We ran DFT-r2SCAN on an O atom (bonded to 1 In, 1 Ga and 1 Zn; to 1 In, 1 Ga and 2 Zn without the defect; 3.34 Å from the defect) at interstitial H (charge +1; as a hydroxyl; nearest metals In at 2.6 Å, Zn at 2.6 Å, Ga at 2.7 Å, In at 2.8 Å and Zn at 2.8 Å) in low-density a-InGaZnO4 model with ρ = 5.24 g·cm⁻³ (remark: such values missed their lab check; a learned potential made the glass) and found that its ¹⁷O QCC (C_Q) is 4.39 MHz and its asymmetry parameter of the nuclear quadrupole interaction is 0.79.